First-principles data

crystal & space group & method & result \\
\hline
orthorhombic Pd2SnBi & Pbcm & r2SCAN & average Bader charge of Pd -0.52 e; average Bader charge of Sn 0.64 e; average Bader charge of Bi 0.40 e \\
SrNi4P2 & Cmmm & r2SCAN & average Bader charge of Sr 1.43 e; average Bader charge of Ni 0.01 e; average Bader charge of P -0.74 e \\
La4AgGa2 & R-3m & r2SCAN & average Bader charge of La 1.14 e; average Bader charge of Ag -1.03 e; average Bader charge of Ga -1.76 e \\
rhombohedral La8O5N3 & R-3m & r2SCAN & average Bader charge of La 1.63 e; average Bader charge of O -1.48 e; average Bader charge of N -1.87 e \\